a-In-Sn-O (In:Sn = 5:1) containing an H_i defect, Fermi energy at EC, chemical potential set by ½H2 by HSE06 (relaxed in HSE06) (remark: a learned potential made the glass; the activation energy is too high, to judge by measurements on In-Ga-Zn oxides) => standard deviation over samples of the lowest formation energy plus long-range migration barrier, charge +1 0.07 eV
a-In-Ga-O (In:Ga = 2:1) containing an H_i defect, Fermi energy at EC, chemical potential set by ½H2 by DD-PBE0 (remark: a learned potential made the glass; the activation energy is too high, to judge by measurements) => standard deviation over samples of the lowest formation energy plus long-range migration barrier, charge +1 0.10 eV
V_O in amorphous In-Ga-Zn-O (In:Ga:Zn = 3:1:1 at. ratio), Fermi energy at EC, chemical potential set by ½O2 by DD-PBE0 (remark: a learned potential made the glass; not checked against measurements) => standard deviation over samples of the lowest formation energy plus long-range migration barrier, charge +2 0.32 eV